{"formula": "Cr3Mn3B8", "sg": "Pmm2", "xc": "r²SCAN", "shortest B–B distance [Å]": 1.71, "shortest Cr–B distance [Å]": 2.13, "shortest Mn–B distance [Å]": 2.14}
{"formula": "ZrLa₃Tl₃S₈", "sg": "R-3m, rhombohedral", "xc": "r²SCAN", "r2SCAN gap without SOC [eV]": 1.59}
{"formula": "SnY₄Sb₂", "sg": "I-42d, tetragonal", "xc": "r2SCAN+rVV10", "shortest Y–Sb distance [Å]": 3.07, "shortest Y–Sn distance [Å]": 3.07}
{"formula": "TiTl₂LiCl₆", "sg": "C2/m, monoclinic", "xc": "r2SCAN+U+rVV10", "effective mass of electrons [m0]": 6.90}
{"formula": "FeNiAl12", "sg": "Amm2", "xc": "r²SCAN", "unscreened plasma frequency [eV]": 4.00, "rms Fermi velocity ⟨v_F²⟩^(1/2) [×10⁵ m/s]": 4.62, "electrical resistivity times electron MFP [×10⁻¹⁶ Ω m²]": 15.7, "lowest plasma frequency ωp [eV]": 3.95, "highest plasma frequency ωp in any direction [eV]": 4.04, "best-axis ρλ [×10⁻¹⁶ Ω m²]": 15.2}
{"formula": "Ti₄Ag₃SrO₁₂", "sg": "Im-3, cubic", "xc": "r²SCAN", "bulk modulus B0 [GPa]": 208}
{"formula": "Ga₆Co₃Fe₃Zr", "sg": "P-1, triclinic", "xc": "r²SCAN", "average Bader charge of Zr [e]": 1.55, "average Bader charge of Fe [e]": -0.01, "average Bader charge of Co [e]": -0.29, "average Bader charge of Ga [e]": -0.11}
{"formula": "YNi2SbO6", "sg": "R3", "xc": "r2SCAN+U", "average Bader volume per Y atom [Å3]": 12.3, "average Bader volume per Ni atom [Å3]": 9.2, "average Bader volume per Sb atom [Å3]": 9.2, "average Bader volume per O atom [Å3]": 12.6}